{"formula": "Ni7Pb", "sg": "P-6m2", "xc": "BLYP", "D(E) averaged from about 0.2 eV below to about 0.2 eV above E_F [states/eV per atom]": 1.568, "spin polarization around the Fermi energy [%]": -65.03, "maximum site-projected spin moment [Bohr magnetons]": 0.593}
{"formula": "iron nickel germanide (FeNi6Ge)", "sg": "P4/mmm", "xc": "PBEsol+DMFT", "largest persistent d-electron local moment in the paramagnet [Bohr magnetons]": 2.567, "highest instantaneous on-site magnetic moment of the d electrons [Bohr magnetons]": 2.782}
{"formula": "Ga4NPAs2", "sg": "P3m1", "case": "at p = 2 GPa", "xc": "r2SCAN", "volume per atom [A^3/atom]": 18.8}
{"formula": "In4BNP4", "sg": "R3m", "xc": "MACE-MPA-0 (machine-learned potential)", "remark": "without LO-TO splitting", "maximum zone-center phonon frequency (no LO-TO splitting) [cm-1]": 569}